| Crystal | Space group | System | Theory | Remark | Result |
|---|---|---|---|---|---|
| hexagonal 2H-WSe$_{2}$ (P63/mmc) with Se sites 1.56% occupied by P (5.0×10²⁰ dopants/cm³) | - | bulk layered compound, periodic impurities in the neutral charge state, lattice vectors from r2SCAN+rVV10 before doping, SOC off | TASK on r²SCAN+rVV10 geometries | not checked against measurements | number of free holes contributed by each dopant atom 1 |
| (210)-cut slab of B1-MgO (Fm-3m) with 19 cationic layers and vacuum on both sides | - | zero adsorbate coverage | one-shot HSE06 on r²SCAN+rVV10 orbitals and geometries | not checked against measurements; the k-mesh can miss a band edge | ionisation energy (mean of both faces) 6.41 eV; depth of the conduction band minimum below the vacuum level, averaged over both faces 1.63 eV; theoretical E$_{gap}$ (counting any surface states) 4.78 eV |
| Al(CH$_{3}$)F* → AlF* + CH$_{3}$* on Al-terminated γ-TiAl(110) | - | - | rev-vdW-DF2 | this method missed its lab check; only an estimate, as no saddle converged; the top lies below the separated reactants or products | transition-state energy relative to the adsorbed reactant 0.53 eV |
| MgCl2(10-14) | - | reaction Mg* + 2 Cl* + PMe3(g) → Mg vacancy + MgCl2(PMe3)(g) at a top Mg atom (originally bonded to 5 Cl), 1.56 nm² cell | RPBE//r²SCAN+rVV10 | not checked against measurements | overall reaction energy per atom removed 1.10 eV |
| bromellite (BeO) | - | zirconium substitutional on beryllium ($\mathrm{Zr_{Be}}$) | r²SCAN | - | shortest Zr–O bond length, q = +2 1.93 Å; distance of the Zr atom from the lattice site, charge +2 0.12 Å; shortest Zr–O bond length, q = +1 1.96 Å; distance of the Zr atom from the lattice site, charge +1 0.20 Å; shortest Zr–O bond length, q = 0 2.04 Å; distance of the Zr atom from the lattice site, charge 0 0.26 Å |
| amorphous Si$_{3}$N$_{4}$ with 4.3 NH$_{2}$ and 4.3 NH per 100 Å² of surface | - | bis(ethylcyclopentadienyl)ruthenium adsorbed on a full inhibitor layer of methanesulfonic acid (bound by MeSO3H + NH2* → CH3SO3* + NH3; 3.4 per nm²), less one molecule per cell,, A = 1.16 nm² per cell | r²SCAN+rVV10 | one patch of a glass that a learned potential made; the slab has a lower form | shortest C–H distance between the molecule and the surface (C in the molecule, H in the surface) 2.33 Å; h(Ru) of the precursor above the uppermost heavy atom of the unperturbed layer 1.1 Å; adsorbate net charge from Bader analysis 0.04 e |
| (212) twin boundary in C11b-structured MoSi$_{2}$ | - | - | RPBE | not checked against measurements | grain boundary formation energy 1.877 J m⁻² |
| atomic H adsorbed on Ru(0001) precovered with 0.6 cymene per nm² | - | 1.59 nm² cell, cymene: p-cymene | optB88-vdW//rev-vdW-DF2 | the same calculation in rev-vdW-DF2 missed its lab check on clean surfaces; the clean surface's cell may differ in width | coverage-induced change in adsorption energy from the clean surface (positive if weaker) 0.05 eV |
| β-Ga$_{2}$O$_{3}$ | #12 | nickel interstitial migration, path: the lowest for long-range travel along one line, charge +2 | PBEsol | a rival form or path lies close; the supercell may bias an open shell's anisotropy; not checked against measurements | minimum eigenvalue of ΔP$_{ij}$ = P$_{ij}$(saddle) − ⟨P$_{ij}$(ground state)⟩, averaged over orientations, P being the elastic dipole tensor (positive for expansion) -12.8 eV; middle principal value of the elastic dipole difference between the transition state and the orientational average of the ground state, positive for expansion -5.9 eV; maximum eigenvalue of the elastic dipole difference P$_{saddle}$ − ⟨P$_{gs}$⟩, with ⟨ ⟩ the average over orientations (positive = expansive) 4.0 eV |
| A-La$_{2}$O$_{3}$ | - | bromine substitutional on oxygen ($\mathrm{Br_{O}}$), at the 1a Wyckoff position, nearest neighbours 6 La + 6 O, d$_{avg}$ = 2.94 Å, Δμ$_{i}$ = 0 for all exchanged species, referenced to the pure elements | rev-vdW-DF2 with HSE06 band edges | a lower state may be missing; not checked against measurements | formation energy (E$_{F}$ = E$_{g}$/2) 2.96 eV; favored charge state for the Fermi level at the gap center 1 e |
| InGaZnO$_{4}$ in a low-density amorphous state at 5.53 g/cm³ | - | O atom (neighbours In at 2.04 Å (which has 5 O), In at 2.10 Å (5 O), In at 2.11 Å (6 O)), undefected host, quenched structure no. 2, broadening width 1 eV, energies corrected to reproduce the experimental peak in ZnO | r²SCAN with half a core hole | not checked against measurements; a learned potential made the glass | O K-edge XAS peak cross-section (1st of 3 peaks) 1.43 Mb; X-ray absorption cross-section σ at the 2nd of 3 O K-edge peaks 0.70 Mb; O K-edge absorption cross section at the 3rd of 3 peaks 0.77 Mb |
| reaction CH$_{3}$N(C)CH$_{2}$* + O* → CH$_{3}$N(C)CH* + OH* on the Ni(111) surface | - | - | optB88-vdW//rev-vdW-DF2 | not checked against measurements | reaction energy for separately adsorbed reactants and products 0.38 eV |
| unsupported 12-cation-layer (001) slab cleaved from ferroelectric o-ZrO$_{2}$ (Pca21) | - | polarized along c, with F⁻ adsorbates on the positive surface and fluorine substituted for oxygen on the negative, each at a coverage of 1 per 27 Å² | r²SCAN+rVV10 | not checked against measurements | mean d(M–O_4c) at the P⁺ surface 2.20 Å; mean QTAIM charge of O with 4 nearest-neighbour cations at the polarisation's positive face -1.36 e |
| W | #229 | substitutional antimony ($\mathrm{Sb_{W}}$) | r²SCAN | - | relaxation volume in a 216-site supercell 3.4 Å³; d$_{min}$(defect–W) 2.80 Å; Bader charge of the Sb defect atom -0.35 e |
| α-cristobalite SiO$_{2}$(101) surface with 4.9 NH$_{2}$/nm² | - | band of the symmetric Si-C stretch of CH3 bonded to Si (mixed with the bend of NH bonded to two Si; one mode per cell) at the reacting site after the step N-H* + SiMe3(NMe2) → N-SiMe3* + HNMe2, in-plane cell area of 1.6 nm² | r²SCAN+rVV10 | not checked against measurements; one of several forms of this termination; the product may have lower forms; less sure, as it couples to atoms that were held | IR intensity per cell with the field normal to the surface 4.0 km/mol |
| an isolated pair of neutral Xe and Pb atoms | - | lowest electronic state found, relative to the separate atoms | scalar-relativistic CCSD(T) | not checked against measurements | interatomic potential at 1 Å 397.8 eV; interatomic potential at 1.1 Å 259.1 eV |
| gaseous YCl3(NCMe) | - | name: (acetonitrile)trichloroyttrium | ωB97M-V//ωB97X-D3(BJ) | - | change in cation energy upon geometry optimization from the neutral structure -1.01 eV; anion energy change on optimisation from the neutral molecule's geometry -1.04 eV |
| (01-12) surface of α-AlF$_{3}$ at its pentacoordinate site | - | reaction Al(CH3)2* + F* → Al vacancy + AlF(CH3)2(g) at a top Al atom (originally bonded to 5 F), surface area of 1.92 nm² per cell | ωB97M-V//r²SCAN+rVV10 | not checked against measurements | desorption energy (E$_{des}$) of the etch product 3.19 eV |
| Al2Ti | Cmmm | Ti vacancy, with the a axis shorter than b | r²SCAN + defect scattering theory | not checked against measurements | Δρ$_{0}$,avg/c in the dilute limit 49.5 μΩ cm per at.%; dilute-limit defect resistivity per at.% for current along a 33.0 μΩ cm per at.%; specific residual resistivity along the b axis (dilute limit) 53.3 μΩ cm per at.%; Δρ$_{0}$,c per at.% in the dilute limit 62.2 μΩ cm per at.% |
| non-crystalline Al$_{2}$O$_{3}$ with 7.2 surface OH groups per square nanometer | - | reaction PCl3 → PCl2* + Cl*, 1.11 nm² periodic slab, gas held at 10 Pa | transition-state theory on r²SCAN+rVV10 | this method missed its lab check on sticking probabilities; a lower path may exist; includes a surface proton's move; one patch of a glass that a learned potential made; other bonds change too; the product can fall back, so it assumes a further step that takes 1 s; the slab has a lower form; with estimated vibrations | log10 of the net rate per site in s⁻¹ at 150 °C, ignoring competing reactions -6.0; log10 of the net rate per site in s⁻¹ at 250 °C, ignoring competing reactions -5.1; log10 of the net rate per site in s⁻¹ at 350 °C, ignoring competing reactions -4.8; log10 of the net rate per site in s⁻¹ at 450 °C, ignoring competing reactions -5.8 |
| aqueous reaction H3PO4 + Si(OH)3(NHSi(OH)3) → Si(OH)3(NH2) + Si(OH)3(OP(O)(OH)2) | - | pure water as a continuum only, non-dissociated solutes at 1 mol/L | ωB97M-V/C-PCM//B3LYP-D4 | checked against only a few measurements | ΔG at 25 °C -38.4 kJ/mol |
| free-standing Hf$_{0.5}$Zr$_{0.5}$O$_{2}$ slab (parent phase: monoclinic P21/c, orientation: (100), cation layers: 6) | - | Hf/Zr/Hf/Zr plane sequence, 1 substitutional NH on O sites per side per 27 Å² cell | r²SCAN on r²SCAN+rVV10 geometries | not checked against measurements | specific surface energy (mean of both faces, relative to the crystal and free NH3 and H2O at 0 K) 2.54 J m⁻²; energy with respect to the bulk monoclinic (P21/c) phase and isolated NH$_{3}$ and H$_{2}$O molecules at 0 K 723.8 meV per cation; ΔE$_{rxn}$ of the bare slab with NH$_{3}$, evolving H$_{2}$O, per O exchanged for NH (negative if exothermic) 1.199 eV |
| aqueous conversion of [Hf(C3H2O4)(OH)2(H2O)3] (distorted pentagonal bipyramidal, singlet, ligand bound by 2 carboxyl O) to [Hf(C3H3O4)(OH)3(H2O)2] (octahedral, singlet, ligand bound by 1 carboxyl O, protonated at carboxyl O) | - | balanced by liquid water; ligand, in any protonation state: malonate | ωB97M-V/SMD//B3LYP-D4 with no outer waters | not checked against measurements | standard Gibbs energy change at 25 °C 15.0 kJ/mol |
| HfO$_{2}$:La (6.25 cat%) in the monoclinic P21/c phase with compensating V_O on 1.56% of sites | - | polar-phase (001) in-plane lattice, ε$_{∥}$ = +1%, this phase in its lowest-energy epitaxial orientation, single quasirandom Hf$_{30}$La$_{2}$O$_{63}$ supercell | HSE06 on r²SCAN+rVV10 geometries | not checked against measurements | theoretical E$_{gap}$ (counting any defect levels) 5.18 eV |